Calculated properties

The H_i–Sr_Hf pair in monoclinic hafnium oxide (P21/c, No. 14) (charge 0, spin 1/2, about C1 symmetry, nucleus: Hf with 7 O at 1.97 to 2.32 Å, 2.1 Å from the atom with the most spin) was studied in HSE (remark: this charge is never the stable one; the isotropic part lacks core polarization), where its isotropic ¹⁷⁷Hf hyperfine coupling a equals -23.3 MHz and its axial ¹⁷⁷Hf hyperfine coupling b (A∥ = a + 2b) equals -1.06 MHz.